Computed values

1. the reaction MoBr4(g) + SiH4(g) → Mo(s) + SiBr4(g) + 2 H2(g): rev-vdW-DF2 (remark: this method missed its lab check, putting depositions too far uphill) reaction energy from total electronic energies -2.17 eV, reaction free energy ΔG(T = 200 °C, p$_{i}$ = 1 bar for each gas) -2.50 eV, reaction free energy ΔG(T = 300 °C, p$_{i}$ = 1 bar for each gas) -2.56 eV, reaction free energy ΔG(T = 400 °C, p$_{i}$ = 1 bar for each gas) -2.62 eV
2. H$_{2}$O/Ge(111)-(2×2) adatom/rest-atom reconstruction (bare), molecular adsorbate, areal density 0.60 nm⁻²: r2SCAN+rVV10 slab deformation energy 0.02 eV, E(adsorbate in adsorbed geometry) − E(relaxed free adsorbate) 0.00 eV, interaction energy between the distorted adsorbate and distorted surface -0.30 eV, E$_{ads}$,nl (nonlocal dispersion part of the adsorption energy) -0.07 eV, ΔZPE of adsorption 0.05 eV, harmonic wavenumber of the highest-frequency adsorbate mode 3835 cm^-1
3. zinc-blende GaP [F-43m], As on Ga's site, charge +2, no free-carrier scattering, 1e20 defects/cm³: PBEsol (partly with r2SCAN force constants) + T-matrix and Boltzmann transport (remark: the same calculation in r2SCAN missed its lab check on dopants that give free carriers; the defect's scattering is probably a little low) LTC at 300 K with the defect modelled solely by changes in interatomic force constants 72.9 W m⁻¹ K⁻¹
4. F-terminated m-HfO$_{2}$($\bar{1}$11) (18.3 F nm⁻²), reaction Hf* + 4 F* + SiI4(g) → Hf vacancy + HfF3I(g) + SiFI3(g) at a top Hf atom (originally bonded to already come out onto the surface, 6.3 Å from its site, and has 6 F), rebuilt surface geometry, in-plane cell area 1.31 nm²: RPBE//r2SCAN+rVV10 (remark: r2SCAN+rVV10 missed its lab check on which materials etch; the surface has many rebuilt forms, and lower ones may exist; the surface is metastable, as it has a lower form) overall reaction energy, normalized per atom removed 0.91 eV
5. SiO2 on Si(001) (model 2), Si dangling bond (backed by three Si, a centre of the Pb family) near the interface, 1.1 Å into the Si from interface 1, total charge 0, reaction: Si• + H2 → Si-H + H: RPBE (remark: one path at one site in one model; the released atom ends up bonded, not free; the same calculation in HSE06 missed its lab check) ΔE‡ (forward) 0.72 eV
6. bare Ru(0001), inhibitor layer of butanoic acid (bound by nPrCOOH → C4H7O2* + ½ H2), 1.57 nm² cell: RPBE//r2SCAN+rVV10 (remark: r2SCAN+rVV10 missed its lab check on layers' densities and losses) saturation coverage, until sites run out or further molecules gain over 1.3 eV less than the first 5.7 molecules per nm²
7. gallium nitride, Ca substitutional on Ga, q = -1: HSE d(Ca–N) for the 3 closest N atoms 2.19 Å, harmonic calcium–nitrogen stretch constant for the 3 closest nitrogen atoms 8.7 eV/Å², d(Ca–N) for the 4th nearest N atom 2.23 Å, k$_{stretch}$(Ca–N) for the 4th nearest N 7.3 eV/Å²
8. zinc-blende BP [F-43m], Co on B's site, charge +1, 1 unpaired electron: GGA-PBEsol (remark: rough, as its spin state depends on the k-points) d(Co–P) for the 3 closest P atoms 2.10 Å, harmonic cobalt–phosphorus stretch constant for the 3 closest phosphorus atoms 12.8 eV/Å², d(Co–P) for the 4th nearest P atom 2.10 Å, k$_{stretch}$(Co–P) for the 4th nearest P 13.6 eV/Å²
9. the gas-phase reaction SiH3(NEt2) + H2O → SiH2(NEt2)(OH) + H2: transition-state theory on CCSD(T)//PBE0-D3(BJ) (remark: not checked against measurements; the barrier from the reactants' complex may be much higher) log10 k$_{eff}$ (s⁻¹) per molecule at 100 Pa co-reactant pressure and 200 °C -13.1, log10 k$_{eff}$ (s⁻¹) per molecule at 100 Pa co-reactant pressure and 300 °C -10.5, log10 k$_{eff}$ (s⁻¹) per molecule at 100 Pa co-reactant pressure and 400 °C -8.7
10. amorphous In-Ga oxide (In:Ga = 1:1), In atom (neighbours O at 2.04, 2.05, 2.11 and 2.14 Å; nearest metal Ga at 3.37 Å; 4.79 Å from the defect) at an O vacancy (charge +1; the missing O was bonded to 3 Ga; nearest metals Ga at 1.9 Å, Ga at 2.2 Å, Ga at 2.2 Å, Ga at 3.3 Å and In at 3.3 Å): r²SCAN (remark: not checked against measurements; a learned potential made the glass; it may ionize in a larger cell; this method's Ga and In couplings were 30 to 70% too small in two measured radicals; the isotropic part lacks core polarization; this form is never the stable one in HSE06) isotropic hyperfine interaction with the indium-115 nucleus 195 MHz, smallest-magnitude principal value of the ¹¹⁵In hyperfine tensor 192 MHz, intermediate-magnitude principal value of the ¹¹⁵In hyperfine tensor 193 MHz, strongest principal hyperfine coupling to the indium-115 nucleus 201 MHz
11. V/N co-doped HfO$_{2}$ (antipolar o-phase, Pbca, 12.5% V on cation sites, 6.25% N on anion sites), σ = 0, single SQS configuration, Hf$_{28}$V$_{4}$O$_{60}$N$_{4}$: LDA (remark: not checked against measurements) shortest edge length of the pseudo-cubic unit cell 4.906 Å, intermediate pseudocubic lattice parameter 4.976 Å, longest pseudocubic lattice parameter 5.139 Å
12. bare non-crystalline InGaZnO$_{4}$, surface Ga atom (bonded to 3 O, and to C of the adsorbate; 2.4 Å below the adsorbate-free surface's top heavy atom) beside reacted GaEt3 (split into C4H10Ga (on O) and C2H5 (on Ga)), θ = 0.86 nm⁻²: r2SCAN ΔSCF on r2SCAN+rVV10 geometries (remark: its lab check passed, but had no case like this; one small patch, and a learned potential made the glass; its calibration, in a metal, may not carry over; other products may be lower) Ga 2p3/2 core-electron binding energy (CEBE) from the adsorbate-free substrate's vacuum level on a scale anchored to one measured line 1122.73 eV
13. wurtzite GaN with Sc on 16.7% of the cation sites, with the dopants filling adjacent basal planes in turn, stress-free, Ga40Sc8N48 cell: GGA-PBEsol (remark: not checked against measurements) longitudinal bulk acoustic wave velocity along the c axis, open circuit 7.65 km s⁻¹
14. amorphous Ga-Zn mixed oxide with a molar Ga-to-Zn ratio of 5:1, O atom (neighbours Ga at 1.79 Å (which has 3 O), Ga at 1.92 Å (5 O), Ga at 2.02 Å (5 O); 3.16 Å from the defect) at an O vacancy holding one H (charge 0; as H on metal; the missing O was bonded to 2 Ga and 1 Zn; nearest metals Ga at 1.8 Å, Ga at 2.0 Å, Zn at 2.4 Å, Ga at 3.1 Å and Ga at 3.1 Å): HSE06 on r2SCAN geometries (remark: a learned potential made the glass; this form is never the stable one in HSE06) local s spin magnetization inside the PAW sphere 0.004 electrons, α minus β p-electron population in the atom's PAW sphere 0.080 electrons
15. alpha-silicon nitride [P31c, trigonal], Au substitutional on Si, substitutional on Wyckoff site 6c, surrounded by 4 nitrogen atoms at a mean 1.74 Å, atoms taken from and returned to the pure elements: HSE (remark: not checked against measurements) charge-state -2 formation energy (E$_{F}$ at the VB maximum) 15.05 eV, charge-state -3 formation energy (E$_{F}$ at the VB maximum) 18.63 eV
16. gas-phase reaction Nb(SiMe3)Cl4 → NbCl4 + SiMe3: ωB97M-V//PBE0-D3(BJ) (remark: not checked against measurements) bond dissociation energy at 298 K (as an enthalpy) 155.6 kJ mol⁻¹, ΔG (298 K, 1 bar) 103 kJ mol⁻¹, ΔG (500 K, 1 bar) 66 kJ mol⁻¹, ΔG (700 K, 1 bar) 31 kJ mol⁻¹
17. MoPt [Pmma, orthorhombic]: HSE (remark: not checked against measurements) Sharvin conductance per unit area through the (001) plane 0.366 ×10¹⁵ S/m², Sharvin conductance per unit area through the (100) plane 0.677 ×10¹⁵ S/m², Sharvin conductance per unit area through the (010) plane 0.777 ×10¹⁵ S/m², Sharvin conductance per unit area through the (110) plane 0.825 ×10¹⁵ S/m², Sharvin conductance per unit area through the (101) plane 0.576 ×10¹⁵ S/m², Sharvin conductance per unit area through the (011) plane 0.728 ×10¹⁵ S/m²
18. bare TiN(100), reaction EtOH → OEt* + H* (by O-H scission, with the H going to the surface's N; EtOH = ethanol), 1.16 nm² cell: r2SCAN+rVV10 H-N distance of the bond formed in the reaction, in the product geometry 1.03 Å
19. gas-phase dissociation MoMe(CO) → Mo(CO) + CH3: ωB97M-V//ωB97X-D3(BJ) (remark: not checked against measurements) bond strength (BDE, 0 K) 2.72 eV
20. lithium- and zirconium-codoped wurtzite GaN, with 12.5% and 25% of cation sites occupied, respectively, zero stress, single Ga$_{30}$Zr$_{12}$Li$_{6}$N$_{48}$ SQS, monodomain state: r²SCAN (remark: not checked against measurements) piezoelectric modulus e$_{33}$ 2.65 C/m2, piezoelectric modulus e$_{31}$ -0.47 C/m2, piezoelectric modulus e$_{15}$ -0.20 C/m2, substrate-clamped piezoelectric coefficient (e$_{31}$,f) -2.12 C/m2
21. reaction MoCl$_{5}$* + Si* → MoCl$_{4}$* + SiCl* on Si-terminated Mo$_{3}$Si(110): rev-vdW-DF2 (remark: this method puts whole depositions too far uphill) energy of reaction with all species adsorbed separately -0.29 eV
22. MnP-type NiSi [Pnma], Mn on Ni's site: GGA-PBEsol (remark: not checked against measurements) relaxation volume ΔV$_{rel}$ 1.2 Å3, on-site magnetic moment of the solute 0.7 μB, defect-induced magnetic moment change ΔM 0.7 μB, formation energy sensitivity to equibiaxial tensile strain in the (001) plane, ∂E$_{form}$/∂ε 45 meV/%, strain coefficient of the formation energy for uniaxial stress along [100], tension positive -18 meV/%
23. IrO2 [P42/mnm], H trapped at a vacancy of O, H next to 3 Ir and 1 O: r²SCAN (remark: not checked against measurements) binding energy of interstitial hydrogen to the vacancy excluding ZPE (positive for attraction) 0.83 eV, binding energy E$_{b}$ between the vacancy and the H interstitial (zero-point vibrations included, positive if binding is favourable) 0.98 eV
24. SiC [P63mc], interstitial Cu at the triple Shockley stacking fault (5,3) on (0001), 4H polytype, Zhdanov numbers counted towards the Si face, charge +1, relative to its lowest site in the bulk on the polar fault's lower-energy side: r2SCAN (VASP) (remark: not checked against measurements; uncertain by about 0.01 eV from the potential step across the fault) E$_{site}$ (4.8 Å from the fault midplane toward the cation face, neighbors: 4 Si + 6 C) 1.826 eV, E$_{site}$ (12.3 Å from the fault midplane toward the cation face, neighbors: 4 Si + 6 C) 1.862 eV, E$_{site}$ (12.8 Å from the fault midplane toward the anion face, neighbors: 4 Si + 6 C) 1.611 eV, E$_{site}$ (12.9 Å from the fault midplane toward the cation face, neighbors: 4 C) 0.251 eV, relative defect energy ΔE at a site neighbouring 3 C, 14.8 Å from the fault mid-plane on the anion-face side 0.319 eV
25. amorphous Ga-Zn oxide (Ga:Zn = 1:5), O atom (bonded to 3 Zn; 2.68 Å from the defect) at an O vacancy (charge +2; the missing O was bonded to 1 Ga and 2 Zn; nearest metals Zn at 2.3 Å, Zn at 2.6 Å, Zn at 2.7 Å, Zn at 2.7 Å and Ga at 3.1 Å): HSE06 on r2SCAN geometries (remark: such values missed their lab check; a learned potential made the glass; includes a lasting rearrangement of the glass) ¹⁷O quadrupolar coupling constant C_Q 4.35 MHz
26. Ni$_{2}$NbSn [Fm$\bar{3}$m, cubic], after r2SCAN structural relaxation: HSE (remark: the lattice has imaginary phonons at 295 K in one or more functionals) ρ₀λ figure of merit in the constant-mean-free-path approximation 12.3 ×10⁻¹⁶ Ω m²
27. hawleyite (cadmium sulfide), Ru substitutional on Cd, chemical potentials referenced to the elemental phases: r2SCAN with HSE06 band edges (remark: not checked against measurements) formation energy for E$_{F}$ in the middle of the band gap 2.73 eV, thermodynamically stable charge state at E$_{F}$ = E$_{VBM}$ + E$_{g}$/2 1 e
28. vanadium aluminum carbide [P6$_{3}$/mmc, hexagonal], H interstitial, a further low-energy site, H surrounded by 3 Al and 2 V, offset 1.67 Å from the closest undisplaced Al position: RPBE on rescaled r2SCAN geometries (remark: not checked against measurements) relative energy (above r2SCAN's most stable site, which has H next to 3 V and 3 Al and 1 C; without zero-point energy) 0.22 eV
29. bare Rh(111), O atom (bonded to C, and to 2 Rh of the surface) of intact adsorbed HCHO, coverage 1.01 per nm²: RPBE ΔSCF on r2SCAN+rVV10 geometries (remark: not checked against measurements) O 1s binding energy shift relative to O bonded to C in gas-phase HCHO (work function of the adsorbate-free surface added) -3.93 eV
30. Me-amd* + SiCl$_{2}$* formation from SiCl$_{2}$N(C(CH$_{3}$)(NCH$_{3}$))(CH$_{3}$)* on (110)-oriented, Ru/Si-terminated RuSi in its CsCl-type phase, Me-amd: N,N'-dimethylacetamidinate: r2SCAN+rVV10//rev-vdW-DF2 (remark: the same calculation in rev-vdW-DF2 missed its lab check) E$_{TS}$ − E$_{IS}$, with the adsorbed reactant as initial state 0.50 eV
31. aqueous conversion of [Mn(OH)4(H2O)2]⁻ (octahedral, quintet) to [Mn(OH)4(H2O)]⁻ (square pyramidal, quintet), water gained or lost referenced to the liquid: PBE0-D3(BJ)/SMD//B3LYP-D4 with no outer waters (remark: not checked against measurements; a structure keeps a stray imaginary mode) standard Gibbs free energy change at 25 °C -13.3 kJ mol⁻¹
32. aqueous half-reaction [Pt(OH)6]²⁻ + 2 H⁺ + 2 e⁻ ⇌ [Pt(OH)4]²⁻ + 2 H2O: ωB97M-V/C-PCM//B3LYP-D4 with no outer waters (remark: the same calculation in ωB97M-V/SMD missed its lab check) standard electrode potential vs SHE 0.80 V